The (110) surface of Ag2ZnGeTe4 (I-4) (ending in Te over AgZn, from the bulk band edges) was studied in r2SCAN+rVV10, where its electron affinity equals 5.16 eV. Within r2SCAN+rVV10, the (10-11) surface of BaCa2Se3 (P-3m1) (ending in half a plane of Se over Ca, Se and Ba, from the bulk band edges) is found to have an electron affinity of 2.87 eV. the ZrPtSn(100) surface (F-43m, no. 216) (outermost layer half a layer of Pt, subsurface ZrSn, from the bulk band edges) was studied in HSE06, where its electron affinity equals 3.47 eV. Within r2SCAN+U, the MgCrF6(10-11) surface (R-3, no. 148) (outermost layer half a layer of Mg, subsurface F, from the bulk band edges) is found to have an electron affinity of 8.15 eV. the MgHgS2(11-20) surface (R3m, no. 160) (outermost layer MgHgS2, subsurface MgHgS2, from the bulk band edges) was studied in HSE06, where its electron affinity equals 4.62 eV. the CdGeO3 ilmenite(0001) surface (R-3, no. 148) (outermost layer Cd, subsurface 3 O, from the bulk band edges) was studied in r2SCAN, where its electron affinity equals 3.47 eV. Within r2SCAN+U, the CaCr2(PO4)2(001) surface (P-1, no. 2) (outermost layer half a layer of Cr, subsurface O, from the bulk band edges) is found to have an electron affinity of 2.98 eV. Within HSE06, the Cu2Ga2Te3S(20-1) surface (C2, no. 5) (outermost layer Te, subsurface Ga, from the bulk band edges) is found to have an electron affinity of 3.74 eV. the Bi3O2Se3(100) surface (I4/mmm, no. 139) (outermost layer Bi3O2Se3, subsurface Bi3O2Se3, from the bulk band edges) was studied in r2SCAN+rVV10, where its electron affinity equals 4.03 eV. the Pb2ZrTiO6(110) surface (I4mm, no. 107) (outermost layer Pb2O2, subsurface ZrTiO4, from the bulk band edges) was studied in r2SCAN, where its electron affinity equals 2.44 eV. the Ag3InAl2Se6(105) surface (I-4, no. 82) (outermost layer Ag, subsurface AgSe, from the bulk band edges) was studied in r2SCAN+rVV10, where its electron affinity equals 4.61 eV. Within r2SCAN, the melilite-type Sr2ZnGe2O7(110) surface (outermost layer Sr, subsurface 2 O, from the bulk band edges) is found to have an electron affinity of 1.88 eV. the CaBiS2F(112) surface (P4/nmm, no. 129) (outermost layer S (out of CaS), subsurface Bi, half a layer of F, S, Ca (out of CaS) and CaS, from the bulk band edges) was studied in HSE06, where its electron affinity equals 4.02 eV. Within r2SCAN, the Ba2Sn3O8(100) surface (C2/m, no. 12) (outermost layer Ba, subsurface O, from the bulk band edges) is found to have an electron affinity of 0.38 eV. Within HSE06, the (102) surface of Cd2TeS (I-42d) (ending in Cd over Cd2Te2S2, from the bulk band edges) is found to have an electron affinity of 4.39 eV. the In2CrTiF8(010) surface (P-1, no. 2) (outermost layer half a layer of In, subsurface 2 F, from the bulk band edges) was studied in r2SCAN+U+rVV10, where its electron affinity equals 2.97 eV.